L12 LaSn3 (space group Pm-3m) by r²SCAN => La-5d N(E_F) per eV per La atom 0.52, La-4f N(E_F) per eV per La atom 0.26, Sn-5s N(E_F) per eV per Sn atom 0.099, Sn-5p N(E_F) per eV per Sn atom 0.54
monoclinic Li3V2O4F2 (space group P21/m) by r2SCAN+U => effective mass of electrons 7.60 m0
monoclinic KBeInCl4 (space group P21/m) by r2SCAN+rVV10 => elastic stiffness C44 7.5 GPa, elastic stiffness C55 9.9 GPa, elastic stiffness C66 3.1 GPa, elastic stiffness C15 -5.3 GPa, elastic stiffness C25 0.0 GPa, elastic stiffness C35 1.2 GPa
rhombohedral K4BeAs2 (space group R-3m) by HSE06 => theoretical E_g^dir 1.63 eV, theoretical E_g (with SOC) 1.57 eV